[DFT-PBEsol] InB3NP3 [Pm, monoclinic], at 3 GPa: reflectance (589 nm) = 38.00 %, refractive index at a wavelength of 193 nm = 1.583, k at 193 nm = 2.287